Computed values

gallium nitride, P(N)-N(i) complex, charge +1, atom: N with 1 P at 1.74 Å and 3 Ga at 1.97 to 2.05 Å, 1.7 Å from the defect / PBEsol ΔSCF on r2SCAN geometries (remark: such values missed their lab check) / N 1s binding energy shift with respect to the pristine bulk 0.89 eV
vacuum-separated HfO2 (101) slab containing 8 cation planes and constructed from the non-centrosymmetric orthorhombic structure (space group Pca2_1), polar axis c, with 1 × (NH2⁻ added on the positive face and H⁺ added on the negative face) per 36 Å² cell / r2SCAN+rVV10 (remark: not checked against measurements) / bulk-normalized polar displacement at the slab center (component along the bulk polarization) 109 % / mid-film cation–anion polar displacement (in-plane magnitude) 0.213 Å / surface-normal component of the polar displacement at mid-thickness (cations vs. anions, toward the positive face) 0.231 Å
the gas-phase ion-pair formation e⁻ + IO → O⁻ + I⁺ + e⁻ / B2GP-PLYP-D3(BJ)//ωB97X-D3(BJ) (remark: not checked against measurements) / E_th (thermochemical, 0 K) 10.93 eV
tin atom replacing molybdenum next to a missing sulfur atom in a free-standing 2H-MoS2 monolayer / rev-vdW-DF2 (remark: not checked against measurements) / formation energy when neutral (from α-Sn, bcc Mo and α-S) 6.90 eV
the gas-phase dissociation SiH3(OiPr) → SiH2(OiPr) + H / r2SCAN-D4//ωB97X-D3(BJ) (remark: not checked against measurements) / 0 K bond dissociation energy 3.70 eV
glassy InGaZnO4, In atom (bonded to 5 O at 2.04 to 2.41 Å), defect-free, quenched sample 2 / r2SCAN (remark: such values missed their lab check, which had only other elements; a learned potential made the glass; the sign means little, as η is near 1) / C_Q (e²qQ/h) of ¹¹⁵In -202 MHz / EFG tensor asymmetry 0.97
one-OH-one-H-per-dimer Si(100)-(2×1) with all OH on the same side of the row, after 2.5 nm⁻² of the OH is displaced by Cl, reaction OH(surface) + 1/2 Cl2(g) → Cl(surface) + 1/2 O2(g) + 1/2 H2(g), 1.18 nm² cell / HSE06//r2SCAN+rVV10 (remark: r2SCAN+rVV10 missed its lab check on metals) / mean differential reaction energy over the range from zero to this coverage 1.45 eV
amorphous Al2O3 with 7.2 OH per nm², reaction phenol → OPh* + H* (by O-H scission), 1.11 nm² cell / optB88-vdW//r2SCAN+rVV10 (remark: r2SCAN+rVV10 missed its lab check on barriers; a lower path may exist; one patch of a glass that a learned potential made; the slab has a lower form) / transition-state energy relative to the separated reactants -0.56 eV
bixbyite In2O3 (space group Ia-3), V on In's site, C2-symmetric In site, charge +2, no free-carrier scattering, 1e20 defects/cm³ / HSE06 (partly with r2SCAN force constants) + T-matrix and Boltzmann transport (remark: the same calculation in r2SCAN missed its lab check on dopants that give free carriers; the defect's scattering is probably a little low) / average rate of phonon scattering by defects at 0.5 THz 0.070 ns⁻¹ / average rate of phonon scattering by defects at 1 THz 1.1 ns⁻¹ / average rate of phonon scattering by defects at 1.5 THz 5.3 ns⁻¹ / average rate of phonon scattering by defects at 2 THz 19 ns⁻¹ / average rate of phonon scattering by defects at 3 THz 130 ns⁻¹ / average rate of phonon scattering by defects at 4 THz 120 ns⁻¹
titanium disilicide (space group Fddd, #70), shear displacement by [010] across the (101) plane, between atomic planes 1.04 Å apart, axes b < a < c / r2SCAN / magnitude of the slip displacement vector 4.778 Å
low quartz (silica), Pt(Si) defect, charge +1, spin 1/2, about C2 symmetry, nucleus: Si with 4 O at 1.59 to 1.68 Å, 3.15 Å from the atom with the most spin, mean of 2 alike / HSE06 (remark: the ground state is unsure; the isotropic part lacks core polarization) / ²⁹Si HFC A_xx (principal value of smallest magnitude) 8.66 MHz / median-magnitude eigenvalue of A(²⁹Si) 9.34 MHz / largest-magnitude principal value of the ²⁹Si hyperfine tensor 9.85 MHz
H-covered 4H-SiC(000-1) with bilayer steps, reaction SiHCl(g) + H* → SiH2Cl* (insertion in a surface bond) at a surface Si atom at a step's edge, 2.62 nm² cell / r2SCAN+rVV10 / transition-state interatomic distance of the Si–Si bond made in the reaction 2.43 Å / transition-state interatomic distance of the Si–H bond made in the reaction 1.58 Å / R(Si-H) in the transition-state geometry, bond broken 1.94 Å / minimum possible magnitude of the imaginary frequency at the saddle point 456 cm-1
gas-phase addition MoO2(acac)2 + SiH4 → MoH(O)(SiH3O)(acac)2, acac: acetylacetonate / transition-state theory with Eckart tunneling on PW6B95-D3(BJ)//ωB97X-D3(BJ) (remark: not checked against measurements; may be far slower at low pressure) / log10 k_HPL at 100 °C (k in cm³/molecule/s) -30.6 / log10 k_HPL at 200 °C (k in cm³/molecule/s) -27.0 / log10 k_HPL at 300 °C (k in cm³/molecule/s) -24.7 / log10 k_HPL at 400 °C (k in cm³/molecule/s) -23.1
dissociative electron attachment to gas-phase SO(OH) yielding S(OH)⁻ + O / r2SCAN-D4//ωB97X-D3(BJ) (remark: not checked against measurements) / E_th (thermochemical, 0 K) 3.68 eV
Cu (space group Fm-3m), free-standing 1.45 nm thick (111) film, 7 atomic layers, 300 K, current along [1-21] / PBEsol on rescaled r2SCAN geometries (remark: not checked against measurements) / ballistic conductance per unit width 21.2 G₀/nm / ballistic conductance per unit area 1.14 ×10¹⁵ S/m² / ballistic conductance per unit area normalised by its bulk value 1.00 / electrical conductivity normalized to the bulk value for the same constant relaxation time 0.967
amorphous In-Zn mixed oxide with a molar In-to-Zn ratio of 1:2, Zn atom (bonded to 5 O; 3.81 Å from the defect) at an O vacancy (charge +2; the missing O was bonded to 3 In and 2 Zn; nearest metals Zn at 2.2 Å, In at 2.4 Å, In at 2.4 Å, Zn at 2.4 Å and In at 2.6 Å) / r2SCAN (remark: not checked against measurements; a learned potential made the glass; without the cell's charged background, about 0.2 eV higher per unit of positive charge; with the core hole its sign may differ) / Zn 1s BE shift (initial state only) vs. mean Zn BE of the defect-free film -0.07 eV / Zn 1s binding energy shift in the initial-state approximation, relative to the same atom without the defect 0.35 eV
the Σ13 (320)[001] symmetric tilt grain boundary in CsCl-type RuAl / r2SCAN + Landauer transport (remark: this method missed its lab check on pure metals' clean boundaries; may depend on the cell's size) / resistance-area product 1.06 fΩ m² / electron reflection coefficient R (mean) 58.9 % / Landauer conductance per unit area 0.5569 ×10¹⁵ S/m²
amorphous Si3N4 with 4.3 NH2 and 4.3 NH per nm², reaction Ru(tmm)(CO)3 → Ru(tmm)(CO)2* + CO (Ru(tmm)(CO)3 = tricarbonyl(trimethylenemethane)ruthenium) at a full inhibitor layer of butanal (bound by butanal → C4H8O*; 0.9 per nm²), 1.16 nm² cell, gas at 10 Pa / transition-state theory on optB88-vdW//r2SCAN+rVV10 (remark: not checked against measurements; an unconfirmed saddle; its edge-sharing tetrahedra may be unusually reactive; one patch of a glass that a learned potential made; the slab has a lower form; with estimated vibrations) / Arrhenius activation energy of the reaction from the adsorbed state at 250 °C 1.59 eV / log10 k_fwd (k_fwd in s⁻¹, adsorbed reactant) at 250 °C -1.8 / log10 of the backward rate constant (s⁻¹) at 250 °C 3.6 / log10 of the reactive sticking probability at 250 °C -11.7
HZO (space group Pc, #7), Au(Hf) defect, an ordered alloy, in its lowest form at each charge / DD-r2SCAN (remark: not checked against measurements) / lowest principal value of the elastic dipole tensor for q = +1, E_F = E_VBM (positive = expansive) -4.3 eV / intermediate principal component of the defect elastic dipole in charge state +1, Fermi energy at the valence-band maximum, positive for a defect that expands the host 3.9 eV / largest principal elastic dipole component, q = +1, Fermi level referenced to and set at the VBM (positive sign for lattice dilation) 10.8 eV
formation of Mo(NH)* and HF* from Mo(NH)F* and H* on the (001) facet of β-Mo2N terminated by both molybdenum and nitrogen / r2SCAN+rVV10//rev-vdW-DF2 (remark: the same calculation in rev-vdW-DF2 missed its lab check; the barrier may be far too high, as the path may not begin at the reactant's lowest pose) / activation barrier with respect to the separately adsorbed reactants 2.94 eV
SiClN(C(CH3)(NCH3))(CH3) surface species on (100)-oriented, Ni-terminated delta-Ni2Si (axes chosen so that b < a < c) / rev-vdW-DF2 (remark: this method missed its lab check) / formation energy, gas references CH4, NH3, SiH4, HCl and H2 0.87 eV
gaseous GaMe2(NEtMe), name: (ethylmethylamido)dimethylgallium / B2GP-PLYP-D3(BJ)//ωB97X-D3(BJ) (remark: not checked against measurements) / adiabatic IE 7.34 eV
gas-phase reaction PtF4 → PtF3 + F / ωB97M(2)//PBE0-D3(BJ) (remark: not checked against measurements; spin-orbit coupling is treated only roughly) / ΔH_rxn at 298 K 277.5 kJ mol⁻¹
substitutional O on the Se site in a freestanding puckered SnSe monolayer / dielectric-dependent range-separated hybrid r2SCAN (remark: one charge is never the lowest in HSE06 (negative U); such values missed their lab check) / (+1/0) CTL above the VBM -0.16 eV / (+1/0) CTL below the CBM 2.35 eV / absolute (+1/0) transition level (vacuum level = 0) -5.24 eV / (−1/−2) CTL above the VBM 1.87 eV / (−1/−2) CTL below the CBM 0.32 eV / absolute (-1/-2) transition level (vacuum level = 0) -3.21 eV